Computed values

At the MACE-MPA-0 (machine-learned potential) level, Pd₂NiPtGe₄ (No. 6) (1 + 1 superlattice) shows a formation energy of -0.42 eV/atom. According to DFT (LDA), TiReS2Te2 (P3m1) has a density of states within about 0.4 eV of the Fermi level of 0.839 states/eV per atom. According to PBE+D3(BJ), a sheet of In2SeS (two layers, turned 180°, Se over In) has a lattice constant a of 3.951 Å, a mean distance to the nearest neighbour of 2.598 Å, a height between the outermost atoms of 13.54 Å and a spacing of the two layers' centres of 8.255 Å. At the r²SCAN+rVV10 level, an ultrathin sheet of WSSe (two layers, turned 180°, Se over S) (remark: doubtful) shows an ionization energy of 5.99 eV. According to DFT (PBEsol), ordered Cd₀.₅Mg₀.₂₅Zn₀.₂₅O (No. 115) (2 + 2 superlattice) has a formation energy of -1.51 eV/atom. At the DFT (PBE) level, ordered In₀.₅Al₀.₅Sb₀.₂₅As₀.₅P₀.₂₅ (No. 25) (3 + 3 superlattice) shows a mean distance from P to its 4 nearest neighbours of 2.531 Å. At the DFT (PBEsol) level, LiB (P63/mmc) shows a formation energy of -0.13 eV/atom. According to DFT (PBE), ordered Hf₀.₅Zr₀.₅Sn₀.₅Si₀.₅O₄ (No. 25) (2 + 2 superlattice) has a formation energy of -2.72 eV/atom.